In2PAs (space group P-4m2), uniaxially strained by +3% along [100] | GFN1-xTB (tight binding) | strain energy Es: 4.142 meV/atom | σ (uniaxial, tension positive): 1.640 GPa
Ti2Ta3C5 (space group C2/m), uniaxially strained by -1.5% along [010] | MACE-MPA-0 (machine-learned potential) | strain energy Es: 5.150 meV/atom | σ (uniaxial, tension positive): -10.43 GPa
ZnMgO2 (space group R3m), +1.6% (0001) biaxial strain | GGA-PBEsol | strain energy Es: 4.511 meV/atom | mean in-plane stress σ∥ (positive = tensile): 3.952 GPa
InAlGa6P8 (space group Pm), uniaxially strained by -0.8% along [010] | GFN1-xTB (tight binding) | strain energy Es: 0.435 meV/atom | σ (uniaxial, tension positive): -0.800 GPa
ScSbGe2Te2 (space group P4mm), -1% (001) biaxial strain | GGA-PBEsol | strain energy Es: 1.843 meV/atom | mean in-plane stress σ∥ (positive = tensile): -1.236 GPa
Ni7Fe3Mn2 (space group Fmmm), +1% (001) biaxial strain | MEAM (force field) | strain energy Es: 2.287 meV/atom | mean in-plane stress σ∥ (positive = tensile): 3.173 GPa
InN (indium nitride), -1.5% (10-10) biaxial strain | PET-OMat-S (machine-learned potential) | strain energy Es: 4.771 meV/atom | mean in-plane stress σ∥ (positive = tensile): -3.188 GPa
gahnite (zinc aluminate), +3% (001) biaxial strain | rigid-ion Morse (force field) | strain energy Es: 10.93 meV/atom | mean in-plane stress σ∥ (positive = tensile): 6.056 GPa
In5Ga3Se8 (space group P3m1), +2.4% shear strain between [0001] and [1-100] | rev-vdW-DF2 | strain energy Es: 0.468 meV/atom | shearing stress (τ): 0.221 GPa
rammelsbergite (nickel diarsenide), +2.4% (001) biaxial strain, out-of-plane dimension fixed | MACE-MPA-0 (machine-learned potential) | strain energy Es: 15.17 meV/atom | mean in-plane stress σ∥ (positive = tensile): 5.652 GPa
2H beta-gallium selenide, +2.4% (0001) biaxial strain | CHGNet 0.3.0+D3(BJ) (machine-learned potential) | strain energy Es: 6.402 meV/atom | mean in-plane stress σ∥ (positive = tensile): 1.688 GPa
MnP-type nickel monosilicide, +1.6% (001) biaxial strain | GFN1-xTB (tight binding) (remark: doubtful: it relaxed to a cell whose proportions differ from the given one's by over 8%) | strain energy Es: 2.691 meV/atom | mean in-plane stress σ∥ (positive = tensile): 1.909 GPa